Calculated properties

We ran rev-vdW-DF2 on Pt(111) with adsorbed CH2C(O)CHC(CH2)O and found that its shortest bond from adsorbate C to surface Pt is 2.12 Å, its shortest bond from adsorbate O to surface Pt is 2.16 Å, its longest C-C bond length within the adsorbate is 1.48 Å and its longest C-O bond length within the adsorbate is 1.30 Å.